hfac ligand loss from Rh(hfac)(CO)2* to give Rh(CO)2* and hfac* on Rh(211), hfac: hexafluoroacetylacetonate | RPBE//rev-vdW-DF2 (remark: DFT didn't follow the whole path) | intrinsic activation energy of the surface step, from the adsorbed reactant 0.55 eV | transition-state energy relative to the gas-phase reactant -0.80 eV